We ran DFT-r2SCAN on neutral Al on the Zr site (14-fold site) in Zr6FeAl2 in #189 (pure-element reservoirs, 27-atom supercell) (remark: doubtful: it includes the strain energy of another functional's geometry) and found that its E_f is -0.50 eV. We ran DFT-r2SCAN on BaSrAu2AsP in C2221 and found that its avg. distance from As to its 3 NNs is 2.579 Å. When the (001) EuGa surface in #12 (10.5-Å-thick slab) is calculated with HISS, the workfunction is 2.77 eV. When ErRuAuSn in I-4m2 is calculated with PBEsol+DMFT (remark: 4f levels left out), the calculated bandgap energy is 0.00 eV. When Mo3W in #225 is calculated with SevenNet-0 (machine-learned potential), the mixing enthalpy (reference states: Mo and W, both in space group Im-3m) is -16.52 meV per atom. We ran DFT-HSE06 on As at the S position (site 3 of 5) in Mg3Cd3S5Te in #8 (1 of 15 replaced) (remark: doubtful: it includes the strain energy of another functional's geometry) and found that its energy of substitution is 2.64 eV. We ran PBEsol+SOC on Fe at the vanadium position (site 1 of 3) in TaV3Ga2C2 in #156 (16.7% Fe doping) and found that its DOS within ~0.4 eV of EF is 0.551 states/eV per atom, its maximum site-projected spin moment is 1.595 Bohr magnetons and its largest orbital moment magnitude on any atom is 0.022 Bohr magnetons. We ran DFT-r2SCAN on Ba3SrO4 in #65 and found that its E_form is -2.79 eV per atom.